Relaxed structures from a DFT study of interstitial H at the Sb core of the 90° Shockley partial in GaSb (F-43m)

They can include metastable forms and reference structures, such as a clean host or a free molecule. Learned potentials proposed many of the starting structures, and made any amorphous part.

The defect in the dipole's cell (Ga288HSb288), relaxed in r2SCAN:
577
Lattice="21.2393 -21.3152 0.0118 23.7565 21.3152 -0.032 0 0 17.3492" pbc="T T T"
Sb 22.12 -18.205 0.008
Ga 24.596 -17.306 0.009
Sb 24.486 -14.649 0.007
Ga 19.478 -13.75 0.01
Ga 26.952 -13.714 0.003
Sb 11.876 -11.11 0.014
Sb 19.44 -11.089 0.008
Sb 26.918 -11.073 0.002
Ga 21.949 -10.207 0.007
Sb 29.425 -7.56 0
Sb 21.979 -7.548 0.011
Ga 16.979 -6.651 0.001
Ga 24.484 -6.656 0.008
Ga 31.914 -6.696 0.02
Ga 9.307 -6.624 0.013
Sb 31.941 -4.053 0.012
Sb 9.216 -3.956 0.015
Sb 17.101 -3.988 -0.003
Sb 24.596 -3.999 0.015
Ga 4.154 -3.103 0.013
Ga 19.652 -3.113 0.005
Ga 27.098 -3.095 0.005
Sb 20.004 -0.464 0.006
Sb 27.439 -0.451 -0.011
Ga 1.244 0.452 0.029
Ga 22.518 0.452 -0.008
Sb 30.422 3.046 -0.013
Sb 22.854 3.1 0.002
Sb 38.346 3.059 -0.003
Sb 15.518 3.232 0.001
Ga 33.029 3.866 0.045
Ga 25.381 4.003 0.002
Ga 40.84 4.017 -0.018
Ga 17.998 4.05 0.003
Sb 33.085 6.573 0.01
Sb 18.07 6.683 0.004
Sb 25.502 6.663 0
Ga 28.024 7.546 0.004
Ga 35.613 7.504 -0.017
Ga 20.554 7.561 -0.003
Sb 20.578 10.209 -0.003
Sb 28.064 10.211 -0.003
Ga 15.612 11.042 0.019
Ga 23.065 11.106 -0.01
Ga 30.583 11.093 0.005
Sb 23.028 13.763 -0.017
Sb 30.559 13.765 -0.01
Ga 18.058 14.573 -0.023
Ga 25.52 14.655 -0.017
Sb 25.415 17.314 -0.026
Ga 20.407 18.178 -0.023
Sb 3.783 -0.445 0.095
Ga 8.601 0.433 0.077
Sb 15.587 13.677 0.053
Ga 34.441 -3.284 0.154
Ga 14.947 0.672 0.34
Sb 34.94 -0.701 0.624
Ga 12.658 0.662 1.341
Sb 37.591 -0.658 1.889
Sb 13.228 -3.863 2.004
Sb 11.876 3.153 2.026
Sb 30.626 -11.096 2.147
Ga 13.172 -6.553 2.093
Ga 38 -3.266 2.148
Ga 15.855 -3.048 2.145
Sb 31.03 -0.479 2.11
Ga 26.214 0.463 2.144
Ga 42.542 0.473 2.138
Ga 7.032 4.058 2.121
Ga 14.289 4.145 2.135
Sb 36.876 6.561 2.147
Ga 9.417 7.592 2.1
Sb 21.661 17.285 2.14
Ga 24.13 18.192 2.141
Sb 18.388 -18.194 2.169
Ga 20.877 -17.292 2.177
Sb 20.75 -14.639 2.174
Sb 28.188 -14.618 2.154
Ga 15.648 -13.801 2.174
Ga 23.242 -13.753 2.173
Sb 15.646 -11.112 2.168
Sb 23.199 -11.098 2.172
Ga 33.127 -10.284 2.161
Ga 10.62 -10.169 2.186
Ga 18.169 -10.212 2.179
Ga 25.688 -10.199 2.174
Sb 33.112 -7.66 2.165
Sb 10.635 -7.47 2.176
Sb 18.207 -7.538 2.188
Sb 25.713 -7.548 2.174
Ga 20.734 -6.661 2.182
Ga 28.207 -6.664 2.166
Sb 5.46 -3.968 2.19
Sb 20.855 -3.998 2.193
Sb 28.299 -4.01 2.168
Ga 23.38 -3.097 2.181
Ga 30.796 -3.14 2.19
Ga 7.969 -3.023 2.227
Sb 16.407 -0.432 2.246
Sb 23.681 -0.444 2.185
Ga 18.9 0.441 2.207
Ga 5.091 0.459 2.247
Sb 4.596 3.103 2.168
Sb 19.15 3.097 2.174
Sb 26.621 3.106 2.17
Ga 36.921 3.851 2.153
Ga 21.646 3.996 2.174
Ga 29.195 3.969 2.167
Sb 29.288 6.643 2.17
Sb 21.766 6.653 2.168
Sb 14.351 6.756 2.169
Ga 31.837 7.493 2.191
Ga 16.85 7.554 2.173
Ga 24.264 7.558 2.168
Sb 16.858 10.186 2.182
Sb 24.307 10.219 2.163
Sb 31.868 10.192 2.17
Ga 19.335 11.082 2.166
Ga 26.812 11.114 2.163
Sb 19.296 13.729 2.159
Sb 26.791 13.779 2.156
Ga 21.771 14.631 2.154
Ga 29.3 14.681 2.161
Sb 23.797 20.853 2.155
Ga 35.59 -6.818 2.26
Sb 35.559 -4.189 2.341
Sb 34.272 2.993 2.264
Sb 7.679 -0.358 2.413
Ga 33.496 0.43 2.542
Sb 12.669 -0.38 3.872
Ga 12.078 -2.977 4.226
Sb 41.242 -0.465 4.227
Ga 38.666 0.445 4.152
Ga 10.674 4.106 4.225
Sb 22.128 -18.202 4.345
Ga 24.604 -17.302 4.349
Sb 16.967 -14.653 4.336
Sb 24.479 -14.653 4.342
Ga 19.477 -13.762 4.34
Ga 26.958 -13.764 4.338
Sb 11.879 -11.111 4.348
Sb 19.444 -11.1 4.341
Sb 26.905 -11.118 4.338
Ga 14.39 -10.163 4.326
Ga 21.952 -10.215 4.341
Ga 29.387 -10.249 4.323
Sb 21.987 -7.556 4.343
Sb 29.379 -7.618 4.333
Sb 14.408 -7.469 4.302
Ga 31.879 -6.845 4.334
Ga 24.489 -6.656 4.341
Sb 31.871 -4.23 4.331
Sb 39.22 -4.072 4.339
Sb 24.605 -4 4.341
Ga 4.123 -3.118 4.347
Ga 27.111 -3.105 4.335
Sb 3.768 -0.457 4.35
Sb 27.371 -0.451 4.328
Ga 29.869 0.434 4.271
Ga 1.263 0.461 4.326
Sb 15.437 3.101 4.281
Sb 22.862 3.104 4.344
Sb 38.317 3.088 4.3
Sb 8.204 3.227 4.324
Ga 17.926 3.975 4.337
Ga 25.388 4.009 4.336
Ga 40.838 4.002 4.296
Sb 18.04 6.629 4.339
Sb 10.654 6.736 4.255
Sb 25.513 6.673 4.335
Ga 20.528 7.526 4.335
Ga 35.622 7.502 4.326
Ga 13.129 7.598 4.338
Ga 28.037 7.565 4.33
Sb 13.118 10.221 4.341
Sb 20.565 10.18 4.33
Sb 28.088 10.237 4.328
Ga 23.051 11.088 4.332
Ga 30.612 11.142 4.328
Sb 23.018 13.746 4.324
Sb 30.623 13.832 4.322
Ga 18.057 14.594 4.334
Ga 25.508 14.64 4.322
Sb 25.393 17.297 4.313
Ga 20.414 18.197 4.299
Ga 16.954 -6.611 4.354
Ga 9.39 -6.503 4.354
Sb 17.041 -3.938 4.367
Sb 9.415 -3.791 4.356
Ga 19.613 -3.09 4.358
Sb 19.967 -0.441 4.439
Ga 15.153 0.428 4.397
Ga 22.508 0.454 4.386
Sb 30.424 3.058 4.362
Ga 33.048 3.886 4.443
Sb 33.087 6.586 4.392
Ga 15.623 11.025 4.358
Sb 15.608 13.651 4.388
Ga 34.287 -3.297 4.506
Ga 8.792 0.661 4.685
Sb 33.789 -0.701 5.002
Ga 11.073 0.649 5.694
Sb 31.166 -0.663 6.291
Sb 37.688 -0.505 6.378
Ga 42.5 0.455 6.405
Sb 11.821 3.14 6.374
Ga 9.428 7.578 6.444
Sb 18.359 -18.206 6.503
Ga 20.856 -17.308 6.511
Sb 20.737 -14.65 6.514
Sb 28.186 -14.61 6.523
Ga 23.233 -13.766 6.514
Ga 15.7 -13.746 6.504
Sb 15.672 -11.074 6.491
Sb 23.188 -11.109 6.513
Sb 30.63 -11.1 6.49
Ga 10.622 -10.172 6.517
Ga 18.193 -10.198 6.507
Ga 25.678 -10.216 6.505
Ga 33.119 -10.25 6.522
Sb 25.698 -7.566 6.511
Sb 33.109 -7.624 6.529
Sb 10.634 -7.475 6.519
Sb 18.229 -7.535 6.505
Ga 20.753 -6.658 6.51
Ga 28.192 -6.704 6.506
Ga 13.168 -6.557 6.492
Sb 28.254 -4.061 6.512
Sb 5.434 -4.003 6.506
Sb 20.878 -4 6.509
Sb 13.216 -3.864 6.481
Ga 30.746 -3.264 6.486
Ga 37.965 -3.172 6.486
Ga 7.93 -3.051 6.505
Ga 23.405 -3.1 6.514
Sb 23.745 -0.451 6.53
Ga 26.254 0.475 6.517
Sb 4.595 3.117 6.508
Sb 19.124 3.088 6.514
Sb 26.615 3.12 6.512
Ga 14.306 4.006 6.467
Ga 21.635 3.984 6.508
Ga 29.168 4.001 6.503
Ga 37.034 3.983 6.506
Ga 7.043 4.07 6.52
Sb 21.758 6.647 6.507
Sb 14.329 6.656 6.489
Sb 29.279 6.667 6.507
Sb 36.948 6.653 6.49
Ga 16.821 7.512 6.506
Ga 24.262 7.545 6.504
Ga 31.815 7.545 6.526
Sb 16.849 10.151 6.519
Sb 24.304 10.206 6.5
Sb 31.859 10.226 6.506
Ga 19.329 11.055 6.497
Ga 26.809 11.096 6.498
Sb 19.304 13.702 6.487
Sb 26.78 13.759 6.49
Ga 21.768 14.64 6.487
Ga 29.286 14.651 6.486
Sb 21.662 17.3 6.474
Ga 24.134 18.206 6.479
Sb 23.809 20.869 6.456
Ga 35.601 -6.812 6.558
Sb 35.572 -4.183 6.607
Ga 15.808 -3.009 6.56
Sb 7.342 -0.433 6.612
Ga 18.668 0.447 6.599
Ga 4.865 0.456 6.554
Sb 34.516 3.054 6.604
Sb 16.065 -0.349 6.746
Ga 35.254 0.477 6.851
Sb 11.07 -0.412 8.205
Ga 38.912 0.434 8.507
Sb 14.445 -7.517 8.639
Sb 39.212 -4.103 8.633
Ga 11.716 -3.007 8.553
Sb 27.548 -0.455 8.617
Sb 41.396 -0.468 8.612
Ga 30.133 0.447 8.597
Sb 30.47 3.092 8.644
Ga 10.688 4.088 8.561
Sb 10.645 6.716 8.612
Ga 18.059 14.571 8.646
Sb 25.413 17.315 8.649
Ga 20.408 18.18 8.643
Sb 22.118 -18.205 8.683
Ga 24.595 -17.306 8.685
Sb 16.971 -14.639 8.679
Sb 24.486 -14.649 8.683
Ga 19.48 -13.75 8.685
Ga 26.953 -13.714 8.678
Sb 11.882 -11.1 8.69
Sb 19.443 -11.087 8.683
Sb 26.919 -11.072 8.677
Ga 14.404 -10.196 8.665
Ga 21.952 -10.204 8.683
Ga 29.411 -10.202 8.659
Sb 29.428 -7.558 8.676
Sb 21.985 -7.544 8.686
Ga 24.494 -6.652 8.684
Ga 31.921 -6.698 8.695
Ga 9.307 -6.623 8.689
Ga 16.983 -6.647 8.677
Sb 9.216 -3.956 8.691
Sb 17.105 -3.985 8.674
Sb 24.614 -3.992 8.688
Sb 31.966 -4.05 8.694
Ga 4.153 -3.103 8.687
Ga 19.657 -3.109 8.684
Ga 27.128 -3.097 8.685
Sb 20.016 -0.461 8.688
Ga 1.238 0.452 8.699
Ga 22.536 0.451 8.685
Sb 8.267 3.111 8.659
Sb 22.857 3.101 8.681
Sb 38.348 3.058 8.658
Sb 15.517 3.233 8.678
Ga 33.07 3.92 8.713
Ga 25.384 4.004 8.684
Ga 40.843 4.015 8.654
Ga 17.995 4.053 8.68
Sb 33.094 6.61 8.679
Sb 18.068 6.685 8.681
Sb 25.503 6.664 8.678
Ga 28.027 7.542 8.682
Ga 35.627 7.519 8.659
Ga 13.13 7.561 8.653
Ga 20.552 7.564 8.674
Sb 13.12 10.19 8.665
Sb 20.577 10.212 8.674
Sb 28.065 10.208 8.673
Ga 15.616 11.023 8.684
Ga 23.064 11.108 8.666
Ga 30.582 11.094 8.682
Sb 15.597 13.652 8.706
Sb 23.027 13.765 8.659
Sb 30.558 13.766 8.666
Ga 25.519 14.657 8.659
Ga 34.473 -3.277 8.818
Sb 3.779 -0.445 8.768
Ga 8.601 0.433 8.753
Ga 14.944 0.673 9.018
Sb 35.009 -0.691 9.243
Ga 12.656 0.663 10.017
Sb 37.649 -0.657 10.552
Sb 13.228 -3.862 10.679
Sb 11.874 3.154 10.702
Sb 18.384 -18.194 10.845
Sb 20.749 -14.639 10.85
Sb 28.187 -14.616 10.83
Ga 15.652 -13.799 10.849
Ga 23.243 -13.752 10.848
Sb 15.65 -11.11 10.843
Sb 23.202 -11.095 10.847
Sb 30.624 -11.092 10.825
Ga 33.12 -10.267 10.843
Ga 28.216 -6.657 10.845
Ga 13.173 -6.553 10.769
Ga 38.008 -3.274 10.822
Ga 15.856 -3.048 10.82
Ga 26.322 0.449 10.823
Ga 42.527 0.472 10.8
Sb 4.595 3.104 10.843
Sb 26.643 3.102 10.84
Ga 36.93 3.847 10.824
Ga 21.646 3.998 10.85
Ga 7.031 4.059 10.796
Ga 14.287 4.146 10.81
Sb 29.298 6.633 10.842
Sb 36.883 6.56 10.821
Sb 21.765 6.655 10.843
Sb 14.351 6.757 10.846
Ga 9.416 7.595 10.777
Ga 24.264 7.559 10.844
Sb 24.307 10.22 10.838
Sb 31.869 10.195 10.847
Ga 19.332 11.087 10.841
Ga 26.812 11.114 10.838
Sb 19.292 13.734 10.835
Sb 26.79 13.779 10.831
Ga 21.767 14.635 10.828
Ga 29.299 14.68 10.837
Sb 21.656 17.289 10.813
Ga 24.125 18.194 10.815
Sb 23.787 20.854 10.822
Ga 20.874 -17.292 10.852
Ga 10.623 -10.169 10.864
Ga 18.173 -10.209 10.854
Ga 25.692 -10.195 10.85
Sb 33.105 -7.639 10.857
Sb 10.636 -7.47 10.852
Sb 18.213 -7.535 10.863
Sb 25.721 -7.543 10.851
Ga 35.604 -6.859 10.907
Ga 20.742 -6.657 10.857
Sb 5.458 -3.968 10.866
Sb 20.87 -3.993 10.866
Sb 28.318 -4.001 10.854
Ga 23.401 -3.093 10.858
Ga 30.822 -3.135 10.873
Ga 7.967 -3.023 10.902
Sb 31.082 -0.475 10.869
Sb 16.407 -0.431 10.92
Sb 23.753 -0.445 10.85
Ga 18.898 0.444 10.882
Ga 5.086 0.46 10.921
Sb 34.276 3.022 10.923
Sb 19.15 3.1 10.85
Ga 29.216 3.954 10.856
Ga 31.841 7.497 10.872
Ga 16.849 7.557 10.85
Sb 16.856 10.189 10.859
Sb 35.585 -4.247 10.977
Sb 7.676 -0.358 11.088
Ga 33.54 0.455 11.089
Sb 12.668 -0.381 12.547
H 36.05 -0.723 12.601
Ga 12.077 -2.977 12.9
Sb 41.265 -0.463 12.915
Ga 38.696 0.432 12.854
Ga 10.673 4.109 12.9
Sb 10.654 6.738 12.93
Sb 22.127 -18.2 13.02
Ga 24.603 -17.299 13.024
Sb 16.966 -14.656 13.012
Sb 24.481 -14.649 13.018
Ga 19.476 -13.762 13.016
Ga 26.96 -13.756 13.013
Sb 11.881 -11.117 13.024
Sb 19.445 -11.1 13.016
Sb 26.911 -11.108 13.015
Ga 14.39 -10.165 13.001
Ga 21.954 -10.213 13.016
Ga 29.392 -10.23 13
Sb 21.993 -7.554 13.018
Sb 29.391 -7.595 13.016
Sb 14.41 -7.47 12.976
Ga 31.88 -6.771 13.024
Ga 24.496 -6.65 13.019
Ga 16.955 -6.611 13.028
Ga 9.389 -6.504 13.029
Sb 39.217 -4.065 13.025
Sb 24.623 -3.996 13.019
Sb 17.044 -3.938 13.039
Sb 9.414 -3.792 13.031
Ga 4.119 -3.117 13.021
Ga 19.618 -3.089 13.028
Ga 27.131 -3.096 13.03
Sb 3.761 -0.456 13.023
Sb 27.462 -0.452 13.025
Ga 22.531 0.45 13.04
Ga 1.252 0.461 12.998
Sb 15.437 3.1 12.954
Sb 22.87 3.101 13.013
Sb 38.311 3.077 12.981
Sb 8.204 3.228 12.999
Ga 17.924 3.98 13.011
Ga 25.399 4 13.009
Ga 40.83 3.998 12.974
Sb 18.038 6.634 13.016
Sb 25.517 6.667 13.005
Ga 20.527 7.529 13.01
Ga 35.625 7.495 13.003
Ga 13.128 7.604 13.012
Ga 28.041 7.557 13.003
Sb 13.118 10.227 13.016
Sb 20.562 10.183 13.004
Sb 28.089 10.232 13
Ga 15.622 11.032 13.037
Ga 23.049 11.091 13.006
Ga 30.613 11.138 13.006
Sb 23.014 13.749 12.998
Sb 30.623 13.829 12.998
Ga 18.054 14.601 13.011
Ga 25.505 14.641 12.996
Sb 25.389 17.299 12.987
Ga 20.414 18.198 12.978
Sb 31.86 -4.147 13.065
Ga 34.327 -3.374 13.129
Sb 19.982 -0.441 13.101
Ga 15.151 0.428 13.069
Ga 30.003 0.383 13.148
Sb 30.432 3.041 13.052
Ga 33.034 3.877 13.116
Sb 33.092 6.579 13.068
Sb 15.604 13.657 13.066
Sb 34.451 -0.739 13.274
Ga 8.79 0.662 13.359
Ga 11.072 0.65 14.368
Sb 11.821 3.14 15.048
Sb 37.738 -0.479 15.128
Ga 42.507 0.456 15.097
Ga 14.306 4.005 15.139
Ga 9.428 7.583 15.118
Sb 23.813 20.87 15.138
Sb 18.357 -18.205 15.181
Ga 20.855 -17.306 15.187
Sb 20.738 -14.648 15.189
Sb 28.187 -14.607 15.197
Ga 15.69 -13.758 15.18
Ga 23.235 -13.761 15.189
Sb 15.667 -11.083 15.166
Sb 23.193 -11.103 15.188
Sb 30.632 -11.095 15.164
Ga 10.622 -10.176 15.192
Ga 18.188 -10.203 15.181
Ga 25.683 -10.202 15.18
Ga 33.118 -10.235 15.193
Sb 25.71 -7.551 15.189
Sb 33.109 -7.608 15.203
Sb 10.634 -7.478 15.193
Sb 18.226 -7.539 15.178
Ga 35.603 -6.795 15.244
Ga 20.75 -6.66 15.183
Ga 28.204 -6.667 15.186
Ga 13.168 -6.558 15.165
Sb 5.433 -4.002 15.179
Sb 20.876 -4.002 15.18
Sb 28.296 -4.022 15.203
Sb 13.216 -3.865 15.154
Ga 7.929 -3.05 15.178
Ga 23.403 -3.102 15.184
Ga 30.752 -3.055 15.208
Ga 37.972 -3.147 15.175
Ga 15.809 -3.01 15.231
Sb 23.74 -0.453 15.193
Sb 31.413 -0.517 15.187
Ga 4.862 0.456 15.227
Ga 26.25 0.464 15.177
Sb 4.595 3.118 15.182
Sb 19.126 3.087 15.184
Sb 26.62 3.112 15.186
Ga 37.007 3.949 15.188
Ga 21.637 3.982 15.177
Ga 29.175 4.001 15.189
Ga 7.044 4.073 15.194
Sb 21.76 6.645 15.177
Sb 36.939 6.628 15.17
Sb 14.33 6.655 15.16
Sb 29.278 6.665 15.183
Ga 16.819 7.521 15.184
Ga 24.264 7.542 15.174
Ga 31.817 7.532 15.206
Sb 16.845 10.162 15.202
Sb 24.304 10.204 15.171
Sb 31.86 10.216 15.183
Ga 19.328 11.058 15.173
Ga 26.809 11.094 15.169
Sb 19.3 13.705 15.164
Sb 26.779 13.758 15.162
Ga 21.766 14.641 15.164
Ga 29.285 14.651 15.16
Sb 21.66 17.3 15.153
Ga 24.132 18.206 15.156
Sb 35.578 -4.168 15.291
Sb 7.34 -0.433 15.285
Ga 18.671 0.446 15.261
Sb 34.481 3.015 15.279
Sb 16.068 -0.35 15.415
Ga 35.226 0.438 15.531
Sb 11.07 -0.412 16.878
Ga 11.717 -3.007 17.226
Ga 29.985 0.394 17.191
Ga 10.689 4.089 17.234
Ga 14.398 -10.203 17.339
Ga 29.409 -10.203 17.332
Sb 14.441 -7.522 17.312
Sb 39.21 -4.103 17.315
Sb 41.413 -0.47 17.308
Ga 38.939 0.441 17.254
Sb 8.268 3.111 17.333
Sb 10.646 6.716 17.285
Ga 13.132 7.56 17.324
Sb 13.123 10.188 17.33
Sb 16.969 -14.639 17.354
